Calculated properties

- Ga9Al16Pb2P18As9 [Imm2], middle dopant pair: GGA-PBEsol a 11.83 angstrom, b 11.83 angstrom, unit cell dimension c 16.78 angstrom, minimum distance between the two lead atoms 5.500 angstrom
- Li2TaO3 [Fddd], Cd substituting for Li (site 1 of 2), 12.5% Cd: r²SCAN a 6.372 angstrom, unit cell dimension c 17.67 angstrom, avg. dopant–NN distance (6 neighbors) 2.250 angstrom, lattice volume change on a per-atom basis 4.467 %